r2SCAN+U shifted to the HSE06 gap gives Cu₃Mn(SeO₃)₄ (P1̄, #2) a static refractive index n(0) of 2.15, an electronic dielectric constant of 4.64, a refractive index n (λ = 589 nm) of 2.42, a birefringence Δn at long wavelengths of 0.142, a Δn at 589 nm of 0.210 and an E_onset (direct absorption, α = 1/μm) of 2.07 eV.
r2SCAN gives Nd₂MgPtO₆ (P2₁/c, #14) (remark: 4f levels left out) an E_above_hull of 0.0 meV atom⁻¹, a crystallographic density Dx of 8.23 g/cm^3 and an energy of formation including the spin-orbit interaction of -2.707 eV atom⁻¹.
r2SCAN gives Sc₃Se₂S (Immm, #71) a ⟨V_Bader⟩(Sc) of 11.3 Å^3, a ⟨V_Bader⟩(Se) of 28.9 Å^3 and a ⟨V_Bader⟩(S) of 25.4 Å^3.
r2SCAN+rVV10 predicts that CuTaTe₃ (Pnma, #62) has a volume per atom of 26.2 Å³ per atom.
r2SCAN+rVV10 gives GaNpCl₄ (R3̄m, #166) a site-resolved magnetic moment (Np) of 3.69 Bohr magnetons.
r2SCAN shifted to the HSE06 gap + spin-orbit coupling gives CsLiZnTe2 (I-4m2) a static refractive index n(0) of 2.38, an electronic dielectric constant of 5.69, a refractive index n (λ = 589 nm) of 2.60, a birefringence Δn at long wavelengths of 0.055, a Δn at 589 nm of 0.092 and an E_onset (direct absorption, α = 1/μm) of 2.33 eV.
r2SCAN+U+rVV10 gives Tl₃CuBr₉ (Cc, #9) a net magnetization of 0.08 μB per atom.
r2SCAN predicts that SrNi₄Ga₆ (P6̄m2, #187) has a real part of the dielectric constant at a wavelength of 633 nm of -11 and an Im(ε) at 633 nm of 19.
r2SCAN+rVV10 gives Np₂O₅Cl₄ (P1̄, #2) an energy separation ΔE to the next valence band of 0.15 eV.
r2SCAN gives Sr2Ir4Ge3Sb (P-4m2) a volume per atom of 19.6 Å³ per atom.
r2SCAN gives Ta₂NiPd₆ (Fmmm, #69) an EFG Vzz (Ta) of 2.39 ×10²¹ V/m², an asymmetry parameter η of the Ta EFG tensor of 0.06, a Ta quadrupolar coupling magnitude of 183 MHz, a max. NQR freq. (Ta) of 39.2 MHz, an EFG Vzz (Ni) of -3.92 ×10²¹ V/m² and an asymmetry parameter η of the Ni EFG tensor of 0.33.
HSE06 predicts that NiHfF₆ (R3̄, #148) has a calculated smallest direct gap of 6.62 eV and a calculated band gap with SOC of 6.57 eV.